{"compound": "Ca2Y2AgAuTe6", "space_group": "Amm2, No. 38", "system": "(001) biaxial strain, ε = -1%", "method": "DFT-r2SCAN", "remark": "without LO-TO splitting", "highest zone-center phonon [cm⁻¹]": 180}
{"compound": "Si2Te3", "space_group": "R-3m, No. 166", "system": "in the unit cell of Ge2Te3", "method": "r2SCAN+rVV10", "remark": "without LO-TO splitting", "highest zone-center phonon [cm⁻¹]": 318}
{"compound": "BaLaCoSe4", "space_group": "I4mm, No. 107", "method": "DFT-PBEsol", "remark": "without LO-TO splitting", "highest zone-center phonon [cm⁻¹]": 307}
{"compound": "Pb4Ge3Sn", "space_group": "R3m, No. 160", "method": "PET-OMat-S (machine-learned potential)", "remark": "without LO-TO splitting", "highest zone-center phonon [cm⁻¹]": 220}
{"compound": "Cd2Sn2As2BiSb", "space_group": "C2, No. 5", "system": "uniaxially strained by -1.2% along [100]", "method": "SevenNet-l3i5+D3(BJ) (machine-learned potential)", "remark": "without LO-TO splitting", "highest zone-center phonon [cm⁻¹]": 200}
{"compound": "Sc3AgGa2", "space_group": "P4/mmm, No. 123", "method": "DFT-r2SCAN", "remark": "without LO-TO splitting", "highest zone-center phonon [cm⁻¹]": 228}
{"compound": "LaThN2I", "space_group": "P2_1/m, No. 11", "system": "at p = 3 GPa", "method": "MACE-MPA-0 (machine-learned potential)", "remark": "without LO-TO splitting", "highest zone-center phonon [cm⁻¹]": 567}
{"compound": "SnHf2S2Se4", "space_group": "C2, No. 5", "method": "HSE06+D3(BJ)", "remark": "without LO-TO splitting", "highest zone-center phonon [cm⁻¹]": 309}